Computed values

crystal & functional & remark & closest C(ads)–Ir(surf) contact [angstrom] & closest O(ads)–Ir(surf) contact [angstrom] & length of the C–H bond in the adsorbed state [angstrom] & length of the C–O bond in the adsorbed state [angstrom] & length of the O–H bond in the adsorbed state [angstrom] \\
\hline
Ir(100) with adsorbed CH₂OH & rev-vdW-DF2 & some starts fell apart, so it may be short-lived & 2.09 & 2.25 & 1.10 & 1.47 & 0.98 \\